Calculations on the (101) face of Zn₂Hf₃ in P4/mmm (film thickness 12.7 Å) with optPBE-vdW yield a work function of 4.16 eV. Calculations on the (010) face of Si₄C₃Ge in Pmn2₁ (film thickness 11.5 Å) with LDA yield a work function of 4.57 eV. With PBEsol, we obtain for the (110) face of Ni₅Co in P4/mmm (film thickness 6.9 Å) a work function of 4.97 eV. Calculations on the (110) face of Ge₂C in I4₁/amd (film thickness 14.7 Å) with PBEsol yield a work function of 5.04 eV. Calculations on the (100) surface of Sr2InAs2 in Cmc21 (6.5 Å film) with r2SCAN yield a work function of 3.22 eV. With r2SCAN, we obtain for a (11-20) film of CoNiCu3 (about 7 Å thick, with Ru for the outermost Co) (remark: doubtful) a work function of 4.40 eV. With r2SCAN, we obtain for a (001) film of Co2Ni (about 10 Å thick ({100} on the underlying cubic axes)) a work function of 4.53 eV. Calculations on the (110) face of OsTaSb in F4̄3m (film thickness 13.1 Å) with r2SCAN yield a work function of 4.28 eV. Calculations on the (010) surface of TaRhGe in Pnma (7.7 Å film) with r2SCAN yield a work function of 4.71 eV. With r2SCAN, we obtain for the (100) face of AlSc₂Y₂N₅ in C2/m (film thickness 4.7 Å) (remark: doubtful) a work function of 3.00 eV. With r2SCAN, we obtain for the (110) face of PdPt₄Fe₅ in P4/mmm (film thickness 3.8 Å) a work function of 4.83 eV. With r2SCAN, we obtain for Sn incorporated on the Ga sublattice in a sheet of GaInSTe (1/9 substitution) (remark: doubtful) a work function of 5.71 eV. Calculations on the (100) face of tin monoarsenide in I4mm (film thickness 5.9 Å) with WC yield a work function of 4.58 eV. Calculations on the (100) surface of Fe5Rh in C2/m (8.6 Å film) with r2SCAN yield a work function of 3.69 eV. Calculations on the (001) face of Ba₅As₂ in C2/c (film thickness 8.6 Å) with PBEsol yield a work function of 2.49 eV. With HSE06, we obtain for the (110) face of ZnScY₂ in P4mm (film thickness 4.8 Å) a work function of 3.04 eV.